According to PW6B95-D3(BJ)//ωB97X-D3(BJ), the Cp2WH2 + TiCl₄ → Cp2W(H)Cl + TiHCl₃ exchange in the gas phase (remark: not checked against measurements) has a 298 K reaction enthalpy of 103.8 kJ mol⁻¹.
According to ωB97M-V//ωB97X-D3(BJ), the gas-phase insertion reaction of SiF₂ with IrH(CO)₄ giving Ir(SiHF₂)(CO)₄ (remark: this method missed its lab check on transition metals' reaction enthalpies) has a 298 K reaction enthalpy of -167.7 kJ mol⁻¹, a reaction Gibbs energy Δ_rG at 100 °C and 1 bar of -105.4 kJ mol⁻¹, a reaction Gibbs energy Δ_rG at 200 °C and 1 bar of -87.9 kJ mol⁻¹, a reaction Gibbs energy Δ_rG at 300 °C and 1 bar of -70.4 kJ mol⁻¹ and a reaction Gibbs energy Δ_rG at 400 °C and 1 bar of -53.0 kJ mol⁻¹.
At the ωB97M-V//ωB97X-D3(BJ) level, the gas-phase reaction MoH2Cp2 + Si(OCH3)(OSiH3)3 → MoH(OSi(OSiH3)3)Cp2 + CH4 (second reactant: a molecular model of a methoxy group; surface modeled: silica) (remark: not checked against measurements) shows a 298 K reaction enthalpy of -123.2 kJ mol⁻¹, a reaction Gibbs energy Δ_rG at 100 °C and 1 bar of -94.5 kJ mol⁻¹, a reaction Gibbs energy Δ_rG at 200 °C and 1 bar of -87.4 kJ mol⁻¹, a reaction Gibbs energy Δ_rG at 300 °C and 1 bar of -80.5 kJ mol⁻¹ and a reaction Gibbs energy Δ_rG at 400 °C and 1 bar of -73.7 kJ mol⁻¹.
According to PBE0-D3(BJ)//ωB97X-D3(BJ), the reaction of Mo(NH₂)₂F₄ with NH₃ to form Mo(NH₂)₃F₃ and HF in the gas phase (remark: the same calculation in ωB97M-V missed its lab check on transition metals' reaction enthalpies) has a 298 K reaction enthalpy of 28.9 kJ mol⁻¹.
According to PBE0-D3(BJ)//ωB97X-D3(BJ), the gas-phase abstraction Co(Me-amd)2 + CH3 → Co(CH3NC(CH3)NCH2)(Me-amd) + CH4 (Me-amd: N,N'-dimethylacetamidinate) (remark: the same calculation in ωB97M-V missed its lab check on transition metals' reaction enthalpies; spin-contaminated) has a 298 K reaction enthalpy of -83.8 kJ mol⁻¹.
According to PW6B95-D3(BJ)//ωB97X-D3(BJ), the gas-phase reaction SiCl(CH₃)₂(N(CH₃)₂) + HCl → SiCl₂(CH₃)(N(CH₃)₂) + CH₄ has a 298 K reaction enthalpy of -101.9 kJ mol⁻¹.
According to PBE0-D3(BJ)//ωB97X-D3(BJ), the gas-phase oxidative addition Rh(C₂H₄)₂(acac) + CH₃CH₂I ⟶ Rh(C₂H₄)₂(C₂H₅)I(acac) (acac: acetylacetonate) (remark: the same calculation in ωB97M-V missed its lab check on transition metals' reaction enthalpies) has a 298 K reaction enthalpy of -2.6 kJ mol⁻¹.
At the r²SCAN-D4//ωB97X-D3(BJ) level, the gas-phase abstraction Ti(CH3CH(CH3)O)4 + OH → Ti(CH3CH(CH3)O)3(CH3C(CH3)O) + H2O (remark: the same calculation in ωB97M-V missed its lab check on transition metals' reaction enthalpies) shows a 298 K reaction enthalpy of -127.8 kJ mol⁻¹.
At the ωB97M-V//ωB97X-D3(BJ) level, the gas-phase insertion VCl4 + SiF2 → V(SiClF2)Cl3 (remark: this method missed its lab check on transition metals' reaction enthalpies) shows a 298 K reaction enthalpy of -119.3 kJ mol⁻¹, a reaction Gibbs energy Δ_rG at 100 °C and 1 bar of -62.7 kJ mol⁻¹, a reaction Gibbs energy Δ_rG at 200 °C and 1 bar of -46.3 kJ mol⁻¹, a reaction Gibbs energy Δ_rG at 300 °C and 1 bar of -29.9 kJ mol⁻¹ and a reaction Gibbs energy Δ_rG at 400 °C and 1 bar of -13.5 kJ mol⁻¹.
According to r²SCAN-D4//ωB97X-D3(BJ), the gas-phase ligand exchange Pt(CH2CHCH2)2 + Si2H6 → PtH(CH2CHCH2) + CH2CHCH2SiH2SiH3 (remark: not checked against measurements) has a 298 K reaction enthalpy of 111.3 kJ mol⁻¹.
According to PBE0-D3(BJ)//ωB97X-D3(BJ), the reaction of ReF₆ with N₂H₄ to form Re(NH₂NH)F₅ and HF in the gas phase (remark: the same calculation in ωB97M-V missed its lab check on transition metals' reaction enthalpies; spin-contaminated; strong spin-orbit coupling is left out) has a 298 K reaction enthalpy of -96.4 kJ mol⁻¹.
At the r²SCAN-D4//ωB97X-D3(BJ) level, the homogeneous gas-phase silylation step MoCl₅ + Si₂Cl₆ → Mo(SiCl₃)Cl₄ + SiCl₄ (remark: not checked against measurements; an atom bridges the metal and another atom in the product) shows a 298 K reaction enthalpy of -27.1 kJ mol⁻¹.
At the ωB97M-V//ωB97X-D3(BJ) level, the gas-phase protolysis B(CH3)3 + CH3C(O)OH → B(CH3)2(OC(CH3)(O)) + CH4 shows a 298 K reaction enthalpy of -110.7 kJ mol⁻¹, a reaction Gibbs energy Δ_rG at 100 °C and 1 bar of -101.5 kJ mol⁻¹, a reaction Gibbs energy Δ_rG at 200 °C and 1 bar of -99.3 kJ mol⁻¹, a reaction Gibbs energy Δ_rG at 300 °C and 1 bar of -97.1 kJ mol⁻¹ and a reaction Gibbs energy Δ_rG at 400 °C and 1 bar of -94.9 kJ mol⁻¹.
According to r²SCAN-D4//ωB97X-D3(BJ), the gas-phase reaction of HfI₄ with Al(N(CH₃)₂)3 giving Hf(N(CH₃)₂)I3 and Al(N(CH₃)₂)2I by ligand exchange (remark: not checked against measurements) has a 298 K reaction enthalpy of -26.4 kJ mol⁻¹.
According to ωB97M-V//ωB97X-D3(BJ), the gas-phase addition Mo((CH3)3CN)2Cl2 + SiH2Cl2 → Mo(SiH2ClNC(CH3)3)((CH3)3CN)Cl3 (remark: not checked against measurements) has a 298 K reaction enthalpy of -35.7 kJ mol⁻¹, a reaction Gibbs energy Δ_rG at 100 °C and 1 bar of 38.7 kJ mol⁻¹, a reaction Gibbs energy Δ_rG at 200 °C and 1 bar of 58.7 kJ mol⁻¹, a reaction Gibbs energy Δ_rG at 300 °C and 1 bar of 78.6 kJ mol⁻¹ and a reaction Gibbs energy Δ_rG at 400 °C and 1 bar of 98.2 kJ mol⁻¹.
According to PBE0-D3(BJ)//ωB97X-D3(BJ), the gas-phase abstraction Cu(P(CH3)3)(acac) + NH2 → Cu(P(CH2)(CH3)2)(acac) + NH3 (acac: acetylacetonate) (remark: the same calculation in ωB97M-V missed its lab check on transition metals' reaction enthalpies) has a 298 K reaction enthalpy of -36.2 kJ mol⁻¹.
According to PW6B95-D3(BJ)//ωB97X-D3(BJ), the gas-phase oxidative-addition pathway from Ni(CO)₃ + HF to NiHF(CO)₃ (remark: the same calculation in ωB97M-V missed its lab check on transition metals' reaction enthalpies; the path may end in a higher isomer of the product) has a 298 K reaction enthalpy of 98.3 kJ mol⁻¹.
At the PBE0-D3(BJ)//ωB97X-D3(BJ) level, the gas-phase protolysis WH2Cp2 + CH3C(O)OH → WH2(CH3C(O)O)Cp + CpH (remark: the same calculation in ωB97M-V missed its lab check on transition metals' reaction enthalpies) shows a 298 K reaction enthalpy of 143.4 kJ mol⁻¹.
At the PBE0-D3(BJ)//ωB97X-D3(BJ) level, the metathesis reaction SiF₄ + SiH₂Cl₂ → SiHF₃ + SiHCl₂F in the gas phase (remark: not checked against measurements) shows a 298 K reaction enthalpy of 0.5 kJ mol⁻¹.
According to r²SCAN-D4//ωB97X-D3(BJ), the gas-phase reaction Rh(Me-amd)(CO) + CH₃CH₂I → Rh(Me-amd)(C₂H₅)I(CO) (Me-amd: N,N'-dimethylacetamidinate) (remark: the same calculation in ωB97M-V missed its lab check on transition metals' reaction enthalpies) has a 298 K reaction enthalpy of -202.9 kJ mol⁻¹.
According to PBE0-D3(BJ)//ωB97X-D3(BJ), the gas-phase protolysis MoOCl2I2 + HI → MoOClI3 + HCl (remark: the same calculation in ωB97M-V missed its lab check on transition metals' reaction enthalpies) has a 298 K reaction enthalpy of -14.4 kJ mol⁻¹.
At the ωB97M-V//ωB97X-D3(BJ) level, the gas-phase protolysis Sc(Me-amd)Cp2 + HCOOH → Sc(Me-amd)(HCOO)Cp + CpH (Me-amd: N,N'-dimethylacetamidinate) (remark: this method missed its lab check on transition metals' reaction enthalpies) shows a 298 K reaction enthalpy of -39.8 kJ mol⁻¹, a reaction Gibbs energy Δ_rG at 100 °C and 1 bar of -42.8 kJ mol⁻¹, a reaction Gibbs energy Δ_rG at 200 °C and 1 bar of -43.7 kJ mol⁻¹, a reaction Gibbs energy Δ_rG at 300 °C and 1 bar of -44.5 kJ mol⁻¹ and a reaction Gibbs energy Δ_rG at 400 °C and 1 bar of -45.2 kJ mol⁻¹.
At the ωB97M-V//ωB97X-D3(BJ) level, the metathesis reaction WH₃Cl₃ + SiH₄ → WH₄Cl₂ + SiH₃Cl in the gas phase (remark: not checked against measurements) shows a 298 K reaction enthalpy of 16.4 kJ mol⁻¹, a reaction Gibbs energy Δ_rG at 100 °C and 1 bar of 6.6 kJ mol⁻¹, a reaction Gibbs energy Δ_rG at 200 °C and 1 bar of 3.9 kJ mol⁻¹, a reaction Gibbs energy Δ_rG at 300 °C and 1 bar of 1.1 kJ mol⁻¹ and a reaction Gibbs energy Δ_rG at 400 °C and 1 bar of -1.7 kJ mol⁻¹.
At the PBE0-D3(BJ)//ωB97X-D3(BJ) level, the gas-phase protolysis Ni(CH2CHCH2)Cp + HBr → NiCpBr + CH3CHCH2 (remark: the same calculation in ωB97M-V missed its lab check on transition metals' reaction enthalpies) shows a 298 K reaction enthalpy of -91.4 kJ mol⁻¹.
At the PBE0-D3(BJ)//ωB97X-D3(BJ) level, the metathesis reaction TaH₂F₃ + SiH₄ → TaH₃F₂ + SiH₃F in the gas phase (remark: not checked against measurements) shows a 298 K reaction enthalpy of 46.2 kJ mol⁻¹.
At the CCSD(T)//ωB97X-D3(BJ) level, the gas-phase insertion Al(CH3)2Cl + GeH2 → Al(GeH2CH3)(CH3)Cl shows a 298 K reaction enthalpy of -168.8 kJ mol⁻¹.
According to CCSD(T)//ωB97X-D3(BJ), the gas-phase ligand exchange MoOF4 + Zn(C2H5)2 → MoO(C2H5)F3 + Zn(C2H5)F (remark: not checked against measurements) has a 298 K reaction enthalpy of -13.1 kJ mol⁻¹.
According to PW6B95-D3(BJ)//ωB97X-D3(BJ), the metathesis reaction Ga(CH₃)₂F + Al(CH₃)₃ → Ga(CH₃)₃ + Al(CH₃)₂F in the gas phase (remark: not checked against measurements) has a 298 K reaction enthalpy of -68.8 kJ mol⁻¹.
According to PW6B95-D3(BJ)//ωB97X-D3(BJ), the metathesis reaction BBr(CH₃)₂ + Al(CH₃)₃ → B(CH₃)₃ + Al(CH₃)₂Br in the gas phase (remark: not checked against measurements) has a 298 K reaction enthalpy of -85.0 kJ mol⁻¹.
According to r²SCAN-D4//ωB97X-D3(BJ), the gas-phase protolysis Mo(N(CH3)2)4 + (CH3)2NNH2 → Mo(CH3N(CH3)NH)(N(CH3)2)3 + HN(CH3)2 (remark: the same calculation in ωB97M-V missed its lab check on transition metals' reaction enthalpies) has a 298 K reaction enthalpy of -0.6 kJ mol⁻¹.
At the PBE0-D3(BJ)//ωB97X-D3(BJ) level, the gas-phase ligand exchange Cu(dmap)2 + SiH3N(CH3)2 → Cu(N(CH3)2)(dmap) + SiH3OCH(CH2N(CH3)2)(CH3) (dmap: 1-dimethylamino-2-propoxide) (remark: not checked against measurements) shows a 298 K reaction enthalpy of 48.4 kJ mol⁻¹.
At the r²SCAN-D4//ωB97X-D3(BJ) level, the gas-phase abstraction Cu(P(CH3)3)Cp + H → Cu(P(CH2)(CH3)2)Cp + H2 (remark: the same calculation in ωB97M-V missed its lab check on transition metals' reaction enthalpies) shows a 298 K reaction enthalpy of -33.1 kJ mol⁻¹.